Simulation summary

[DFT-PBEsol] α-LiAlO2 in R-3m, -2.4% biaxial strain in the (0001) plane (remark: without LO-TO splitting): highest optical phonon frequency at Γ = 745 cm-1
[DFT-r2SCAN] monoclinic InGa2N2As in No. 8: N-site bond length averaged over the 4 nearest neighbours = 2.079 Å
[MACE-MPA-0 (machine-learned potential)] half-Heusler TiNiGe: compression modulus = 139 GPa
[DFT (LDA)] trigonal Zn3S2Te in No. 156: lowest q = 0 optical phonon frequency ν_opt (minus sign if imaginary) = 40.29 cm-1